r2SCAN gives CoThSiC (space group P4/nmm) an interband part of Im ε(ω) at a photon energy of 3 eV of 9.6 and an interband part of Im ε(ω) at a photon energy of 5 eV of 7.6. HSE06 predicts that AuLuGe (space group P6_3mc) has a theoretical band-gap energy of 0.00 eV.